Q: What does r²SCAN+rVV10 give for the reaction BH3(g) → BH2* + H* (dissociative adsorption) at the two atoms of one dimer (bare Si and bare Si) on clean Si(001)-2×1, with one As atom in the nearest like top site that isn't bonded to the site (2.36 nm² cell)?
A: The change in activation energy on including ZPE, with the adsorbed state as the initial state is -0.04 eV, the zero-point energy correction to the transition-state energy relative to the separated reactants is 0.06 eV, the zero-point energy correction to the adsorption energy before reaction is 0.10 eV and the zero-point vibrational contribution to the energy of reaction, with the separated reactants as the zero of energy and the product as the final state is 0.07 eV.

Q: What does r²SCAN+rVV10 give for the reaction NH2* + aniline → NHPh* + NH3 (surface group's replacement) on amorphous Si3N4 with 4.3 NH2 and 4.3 NH per nm² (periodic cell with a 1.16 nm² cross section) (remark: one patch of a glass that a learned potential made)?
A: The change in zero-point energy from the adsorbed initial state to the transition state is -0.12 eV, the zero-point energy correction to the transition-state energy relative to the separated reactants is -0.09 eV and the zero-point energy correction to the adsorption energy before reaction is 0.04 eV.

Task: estimate the r²SCAN+rVV10 result for the etch step *MoI3 + *I → MoI4(g) (the Mo is an adatom, and takes I from the terrace) on Mo(110) with 3.6 I/nm² on the terrace (lateral cell area of 1.12 nm²).
Answer: ZPVE correction to the reaction barrier -0.01 eV

Q: What does r²SCAN+rVV10 give for the ligand transfer F* + SiCl4 → Cl* + SiFCl3, which hands Cl to the added Al atom (originally bonded to 5 F; already with 1 Cl in place of as many F) on defective α-AlF3(01-12) surface with one AlF3 added as an ad-unit (lateral cell area of 1.92 nm²)?
A: The ZPE(TS) − ZPE(adsorbed state) is -0.02 eV, the zero-point energy correction to the transition-state energy, relative to the separated reactants is 0.00 eV, the zero-point correction to the adsorption energy before reaction is 0.02 eV and the zero-point correction to ΔEr, non-interacting reactants to non-interacting products is 0.00 eV.

Q: What does r²SCAN+rVV10 give for the etch step *AlCl2 + *Cl → AlCl3(g) (the Al is an adatom, and takes Cl from the terrace) on NiAl(110) surface carrying 1.1 Cl atoms per nm² on its terrace (lateral cell area of 0.92 nm²)?
A: The ZPVE correction to the reaction barrier is -0.01 eV and the ZPE correction to ΔEr to the separated products is -0.01 eV.

Task: estimate the r²SCAN+rVV10 result for the reaction SbH3(g) → SbH2* + H* (dissociative adsorption) at two bonded surface atoms (bare Ge and bare Ge) on otherwise H-covered Ge(110) (1.36 nm² cell).
Answer: change in activation energy on including ZPE, with the adsorbed state as the initial state -0.08 eV, zero-point energy correction to the transition-state energy relative to the separated reactants -0.02 eV, zero-point energy correction to the adsorption energy before reaction 0.05 eV and zero-point vibrational contribution to the energy of reaction, with the separated reactants as the zero of energy and the product as the final state 0.07 eV

Q: What does r²SCAN+rVV10 give for the reaction InCH3(g) + H* → InH(CH3)* (insertion in a surface bond) at a surface P atom on H-covered In0.5Ga0.5P(001), 2×2 reconstructed (1 H atom per dimer, A_cell = 1.28 nm²) (remark: one random arrangement of the alloy)?
A: The change in activation energy on including ZPE, with the adsorbed state as the initial state is -0.08 eV, the zero-point energy correction to the transition-state energy relative to the separated reactants is -0.04 eV, the zero-point energy correction to the adsorption energy before reaction is 0.04 eV and the zero-point vibrational contribution to the energy of reaction, with the separated reactants as the zero of energy and the product as the final state is 0.02 eV.

Q: What does r²SCAN+rVV10 give for the reaction PH3(g) → PH2* + H* (dissociative adsorption) at the two atoms of one dimer (bare Si and bare Si) on clean Si(001)-2x1 with its in-plane lattice constant changed by −1.5% (2.29 nm² slab cell)?
A: The change in activation energy on including ZPE, with the adsorbed state as the initial state is -0.10 eV, the zero-point energy correction to the transition-state energy relative to the separated reactants is 0.00 eV, the zero-point energy correction to the adsorption energy before reaction is 0.10 eV and the zero-point vibrational contribution to the energy of reaction, with the separated reactants as the zero of energy and the product as the final state is 0.06 eV.